1. bare a-HfO$_2$, reaction Ru(tmm)(CO)3 → Ru(tmm)(CO)2* + CO (Ru(tmm)(CO)3 = tricarbonyl(trimethylenemethane)ruthenium) at a full inhibitor layer of butanethiol (bound by BuSH → C4H9S* + H*; 0.8 per nm²), 1.19 nm² cell, gas at 10 Pa: transition-state theory on HSE06-D3(BJ)//r²SCAN+rVV10 (remark: not checked against measurements; from a constrained structure, not a true saddle; one patch of a glass that a learned potential made; with estimated vibrations) log k (base 10, k in s⁻¹) for the surface reaction from the adsorbed state at 250 °C -9.1